Calculated properties

Formula  Method  Remark  Result
gas-phase ligand exchange AlH(CH₃)₂ + HN(CH₃)₂ → AlH(N(CH₃)₂)(CH₃) + CH₄  PBE0-D3(BJ)//ωB97X-D3(BJ)  -  reaction enthalpy ΔHr (298 K) -98.6 kJ mol⁻¹
the gas-phase protolysis PtClI(CO)2 + HI → PtI2(CO)2 + HCl  PW6B95-D3(BJ)//ωB97X-D3(BJ)  the same calculation in ωB97M-V missed its lab check on transition metals' reaction enthalpies  reaction enthalpy ΔHr (298 K) -51.4 kJ mol⁻¹
gas-phase protolysis Hf(N(CH3)2)4 + (CH3)3CNH2 → Hf((CH3)3CNH)(N(CH3)2)3 + HN(CH3)2  ωB97M-V//ωB97X-D3(BJ)  this method missed its lab check on transition metals' reaction enthalpies  reaction enthalpy ΔHr (298 K) -4.3 kJ mol⁻¹; reaction Gibbs free energy (T = 100 °C, p = 1 bar) -1.5 kJ mol⁻¹; reaction Gibbs free energy (T = 200 °C, p = 1 bar) -0.7 kJ mol⁻¹; reaction Gibbs free energy (T = 300 °C, p = 1 bar) 0.2 kJ mol⁻¹; reaction Gibbs free energy (T = 400 °C, p = 1 bar) 1.0 kJ mol⁻¹
the gas-phase ligand exchange RuF5 + TiCl4 → RuClF4 + TiCl3F  PW6B95-D3(BJ)//ωB97X-D3(BJ)  not checked against measurements  reaction enthalpy ΔHr (298 K) -87.6 kJ mol⁻¹
protonolysis reaction MoF₅(g) + H₂O₂(g) → Mo(OOH)F₄(g) + HF(g)  PW6B95-D3(BJ)//ωB97X-D3(BJ)  the same calculation in ωB97M-V missed its lab check on transition metals' reaction enthalpies  reaction enthalpy ΔHr (298 K) -16.2 kJ mol⁻¹
gas-phase protolysis WH2Cp2 + HN(CH3)2 → WH(N(CH3)2)Cp2 + H2  ωB97M-V//ωB97X-D3(BJ)  this method missed its lab check on transition metals' reaction enthalpies  reaction enthalpy ΔHr (298 K) 39.6 kJ mol⁻¹; reaction Gibbs free energy (T = 100 °C, p = 1 bar) 58.4 kJ mol⁻¹; reaction Gibbs free energy (T = 200 °C, p = 1 bar) 63.1 kJ mol⁻¹; reaction Gibbs free energy (T = 300 °C, p = 1 bar) 67.4 kJ mol⁻¹; reaction Gibbs free energy (T = 400 °C, p = 1 bar) 71.4 kJ mol⁻¹
the gas-phase ligand exchange InH(CH3)2 + SiH4 → InH2(CH3) + SiH3CH3  CCSD(T)//ωB97X-D3(BJ)  not checked against measurements  reaction enthalpy ΔHr (298 K) -14.1 kJ mol⁻¹
protonolysis reaction Si(OCH₃)₂(OH)₂(g) + H₂O(g) → Si(OCH₃)(OH)₃(g) + CH₃OH(g)  PW6B95-D3(BJ)//ωB97X-D3(BJ)  -  reaction enthalpy ΔHr (298 K) 2.5 kJ mol⁻¹